DFT results

a single Rh adatom on Rh(111) with Pd in a quarter of its top layer by PBEsol (remark: functionals disagree on its spin; the added element's arrangement is assumed) => shortest distance to an Rh atom at the transition state of the lowest-barrier hop 2.34 Å, height above the topmost atom of the clean surface at the saddle point of the lowest-barrier hop 1.84 Å, Bader charge at the transition state for the most favourable hop 0.04 e, magnitude of the adatom's Hirshfeld spin moment at the transition state of the lowest-barrier hop 0.34 μB